Computed values

With r²SCAN, we obtain for the monoclinic NbLi5O5 (010) surface (space group C2/m, monoclinic) a valence band maximum below the vacuum level of 5.73 eV.
Calculations on the triclinic P2Br4 (010) surface (space group P-1, triclinic) with r2SCAN+D4 yield a valence band maximum below the vacuum level of 5.87 eV.